{"compound": "interstitial H near the interface of Hf₀.₅Zr₀.₅O₂/SiO₂ on Si(001)", "system": "0.7 Å into the amorphous SiO2 from interface 2, the first interface of SiO2 with Hf0.5Zr0.5O2, bonded to 1 O at charge +1, bonded to 1 Hf + 1 Zr at charge -1", "method": "HSE", "remark": "one site in one model; its depth differs with its charge", "net spin moment, q = -1 [μ_B]": 0.00, "length of the shortest bond formed by the H atom, with Hf, charge state -1 [Å]": 1.897, "atomic charge of H in the intrinsic atomic orbital basis, charge state -1 [e]": -0.21}
{"compound": "a regular Ge-Ge bond with added N near the interface of GeO2 on Ge(001)", "system": "1.1 Å into the Ge from interface 1", "method": "HSE", "remark": "one site in one model", "net spin moment, q = -1 [μ_B]": 0.00, "length of the shortest bond formed by the N atom, with Ge, charge state -1 [Å]": 1.855, "atomic charge of N in the intrinsic atomic orbital basis, charge state -1 [e]": -0.90}
{"compound": "O dangling bond (backed by two Hf) with F in place of the O near the interface of amorphous HfO2 on monolayer WS2", "system": "1.5 Å into the a-HfO₂ from interface 2", "method": "HSE06+D3(BJ)", "remark": "one site in one model", "net spin moment, q = 0 [μ_B]": 0.00, "length of the shortest bond formed by the F atom, with Hf, charge state 0 [Å]": 2.162, "atomic charge of F in the intrinsic atomic orbital basis, charge state 0 [e]": -0.53}
{"compound": "interstitial O near the interface of HfSiO4 on Si(001)", "system": "7.1 Å into the amorphous HfSiO4 from interface 2, the lower (001) face of Si against HfSiO4, bonded to 1 Hf + 1 O at charge 0, bonded to 1 Hf + 1 Si at charge -2", "method": "HSE", "remark": "one site in one model", "net spin moment, q = -2 [μ_B]": 0.00, "length of the shortest bond formed by the O atom, with Si, charge state -2 [Å]": 1.600, "atomic charge of O in the intrinsic atomic orbital basis, charge state -2 [e]": -0.90}
{"compound": "Sb on Si's site with added H near the interface of nitrided SiO2 on the polar faces of 4H-SiC", "system": "3.1 Å into the 4H-SiC from interface 1, the Si face, (0001), of 4H-SiC against nitrided SiO2", "method": "HSE", "remark": "one site in one model; its depth differs with its charge", "net spin moment, q = 0 [μ_B]": 0.00}
{"compound": "interstitial Si near the interface of SiO2 on Si(001) (model 3)", "system": "amorphous SiO₂ side of interface 1, depth 0.2 Å, bound to 2 O and 2 Si in the +2 charge state, 1 O and 2 Si in the 0 state", "method": "HSE", "remark": "one site in one model", "net spin moment, q = +2 [μ_B]": 0.00, "length of the shortest bond formed by the Si atom, with O, charge state +2 [Å]": 1.750, "atomic charge of Si in the intrinsic atomic orbital basis, charge state +2 [e]": 0.77}
{"compound": "interstitial hydrogen near the interface of an Al₂O₃ layer on As-terminated GaAs(001)", "system": "7.3 Å into the GaAs from interface 2, the lower As-terminated (001) face of GaAs against Al2O3, bonded to 1 As + 1 Ga at charge +1, bonded to 1 Ga at charge -1", "method": "HSE", "remark": "one site in one model", "net spin moment, q = 0 [μ_B]": 1, "length of the shortest bond formed by the H atom, with As, charge state 0 [Å]": 1.692, "atomic charge of H in the intrinsic atomic orbital basis, charge state 0 [e]": -0.07, "max. Hirshfeld spin per atom (As, q = 0) [μ_B]": 0.28}
{"compound": "F-decorated V_N near the interface between Al₂O₃ and Al₀.₂₅Ga₀.₇₅N(0001)", "system": "distance from interface 1 4.0 Å, within Al₀.₂₅Ga₀.₇₅N, (0001) Ga-face in contact with Al₂O₃", "method": "HSE", "remark": "one site in one model", "net spin moment, q = +2 [μ_B]": 0.00, "length of the shortest bond formed by the F atom, with Al, charge state +2 [Å]": 1.940, "atomic charge of F in the intrinsic atomic orbital basis, charge state +2 [e]": -0.47}
{"compound": "O-site N near the a-HfO₂/a-InGa₃Zn₂O₈ interface", "system": "0.6 Å from interface 1 in a-InGa₃Zn₂O₈, coordinated by 1 Ga, 1 Hf and 1 Zn", "method": "HSE", "remark": "one site in one model", "net spin moment, q = +3 [μ_B]": 0.00, "length of the shortest bond formed by the N atom, with O, charge state +3 [Å]": 1.416, "atomic charge of N in the intrinsic atomic orbital basis, charge state +3 [e]": -0.23}
{"compound": "(V_O + Cl) near the interface of β-Ga₂O₃(-201) with overlying amorphous SiO₂", "system": "1.0 Å into β-Ga₂O₃ from interface 1", "method": "HSE", "remark": "one site in one model", "net spin moment, q = 0 [μ_B]": 1, "length of the shortest bond formed by the Cl atom, with Ga, charge state 0 [Å]": 2.257, "atomic charge of Cl in the intrinsic atomic orbital basis, charge state 0 [e]": -0.05, "max. Hirshfeld spin per atom (Ga, q = 0) [μ_B]": 0.52}
{"compound": "N on O's site with added H near the interface of amorphous Al2O3 on amorphous InGaZnO4", "system": "2.7 Å into the amorphous Al2O3 from interface 1", "method": "HSE", "remark": "one site in one model", "net spin moment, q = 0 [μ_B]": 0.00}
{"compound": "Si dangling-bond site backed by three N and substituted with As, near the interface of Si₃N₄ on the polar orientations of GaN", "system": "depth 5.1 Å in a-Si₃N₄ from interface 2 with the N face (000-1) of GaN", "method": "HSE", "remark": "one site in one model", "net spin moment, q = -2 [μ_B]": 0.00, "length of the shortest bond formed by the As atom, with N, charge state -2 [Å]": 1.888, "atomic charge of As in the intrinsic atomic orbital basis, charge state -2 [e]": 0.35}
{"compound": "interstitial H near the interface of amorphous Al2O3 on amorphous Si3N4", "system": "4.6 Å into the amorphous Al2O3 from interface 1, bonded to 1 O at charge +1, bonded to 1 Al at charge -1", "method": "HSE", "remark": "one site in one model; its depth differs with its charge", "net spin moment, q = +1 [μ_B]": 0.00, "length of the shortest bond formed by the H atom, with O, charge state +1 [Å]": 0.970, "atomic charge of H in the intrinsic atomic orbital basis, charge state +1 [e]": 0.39}
{"compound": "V_As near the In₀.₅Al₀.₅As/In₀.₅Ga₀.₅As(001) interface, with the In₀.₅Al₀.₅As pseudomorphic", "system": "0.7 Å into the In0.5Ga0.5As from interface 1, at a site bonded to 1 Al + 1 Ga + 2 In", "method": "HSE", "remark": "one site in one model; the defect moves or rebonds away from this site", "net spin moment, q = -3 [μ_B]": 0.00, "min. Ga-In distance across vacancy (charge state -3) [Å]": 2.68}
{"compound": "O interstitial near the amorphous Al₂O₃/amorphous InGaZn₄O₇ interface", "system": "distance 6.7 Å into a-InGaZn₄O₇ from interface 1, bonding: 2 O (q = +2), 1 Ga + 1 In + 2 Zn (q = -2)", "method": "HSE", "remark": "one site in one model", "net spin moment, q = -2 [μ_B]": 0.00, "length of the shortest bond formed by the O atom, with Ga, charge state -2 [Å]": 1.915, "atomic charge of O in the intrinsic atomic orbital basis, charge state -2 [e]": -1.04}
{"compound": "near-interfacial H_i defect in the Al₂O₃-on-4H-SiC(0001) structure", "system": "0.4 Å from interface 2 on the amorphous Al₂O₃ side, C face (000-1) of 4H-SiC, q = +1: 1 C bonds, q = -1: 1 C bonds", "method": "HSE", "remark": "one site in one model", "net spin moment, q = +1 [μ_B]": 0.00, "length of the shortest bond formed by the H atom, with C, charge state +1 [Å]": 1.086, "atomic charge of H in the intrinsic atomic orbital basis, charge state +1 [e]": 0.17}
{"compound": "Fe on Si's site near the interface of pseudomorphic Si0.75Ge0.25 on Si(001)", "system": "2.1 Å from interface 1 on the Si₀.₇₅Ge₀.₂₅ side, site with 4 Si neighbors", "method": "HSE", "remark": "one site in one model", "net spin moment, q = +1 [μ_B]": 3, "length of the shortest bond formed by the Fe atom, with Si, charge state +1 [Å]": 2.406, "atomic charge of Fe in the intrinsic atomic orbital basis, charge state +1 [e]": 0.89, "max. Hirshfeld spin per atom (Fe, q = +1) [μ_B]": 3.28}
{"compound": "interstitial H near the interface of HfO2 on Si(001)", "system": "0.6 Å into the amorphous HfO2 from interface 2, the lower (001) face of Si against HfO2, bonded to 1 O at charge +1, bonded to 1 Si at charge -1", "method": "HSE", "remark": "one site in one model", "net spin moment, q = +1 [μ_B]": 0.00, "length of the shortest bond formed by the H atom, with O, charge state +1 [Å]": 0.977, "atomic charge of H in the intrinsic atomic orbital basis, charge state +1 [e]": 0.41}
{"compound": "substitutional P on an In site near the Al₂O₃/InP(001) interface with In-terminated InP", "system": "at 3.0 Å into InP off interface 1, the cation-terminated InP (001) upper face bordering Al₂O₃, with bonds to 4 P", "method": "HSE", "remark": "one site in one model", "net spin moment, q = 0 [μ_B]": 0.00, "nearest-neighbor distance of the P atom, to P, charge state 0 [Å]": 2.169, "atomic charge of P in the intrinsic atomic orbital basis, charge state 0 [e]": 0.10}
{"compound": "C_O with added H near the a-Al₂O₃/a-In₃GaZn₂O₈ interface", "system": "0.3 Å into the a-Al₂O₃ from interface 1", "method": "HSE", "remark": "one site in one model", "net spin moment, q = +4 [μ_B]": 1, "max. Hirshfeld spin per atom (C, q = +4) [μ_B]": 0.30}
{"compound": "single Br atom on pristine freestanding graphene", "system": "at the point of landing", "method": "HSE06-D3(BJ) on r2SCAN+rVV10 geometries", "remark": "the spin state depends on the k-mesh", "magnetic moment from the integrated net spin density [μ_B]": 0.95}
{"compound": "O vacancy with 2 N in place of 2 O beside it near the interface of orthorhombic Hf0.5Zr0.5O2(100) on amorphous Al2O3", "system": "0.0 Å into the a-Al₂O₃ from interface 1", "method": "HSE", "remark": "one site in one model; the defect moves or rebonds away from this site", "net spin moment, q = 0 [μ_B]": 0.00}
{"compound": "an N vacancy with added H near the interface of SiO2 on GaN(1-100)", "system": "0.5 Å into the GaN from interface 1", "method": "HSE", "remark": "one site in one model; the passivant doesn't stay bonded at the defect", "net spin moment, q = -1 [μ_B]": 1, "length of the shortest bond formed by the H atom, with N, charge state -1 [Å]": 1.026, "atomic charge of H in the intrinsic atomic orbital basis, charge state -1 [e]": 0.30, "max. Hirshfeld spin per atom (Ga, q = -1) [μ_B]": 0.35}
{"compound": "As vacancy with added N near the Al₂O₃/As-terminated In₀.₅Ga₀.₅As(001) interface", "system": "at a depth of 1.1 Å in In₀.₅Ga₀.₅As, measured from interface 1 between its upper As-terminated (001) face and Al₂O₃", "method": "HSE", "remark": "one site in one model", "net spin moment, q = 0 [μ_B]": 0.00, "length of the shortest bond formed by the N atom, with Al, charge state 0 [Å]": 1.848, "atomic charge of N in the intrinsic atomic orbital basis, charge state 0 [e]": -0.96}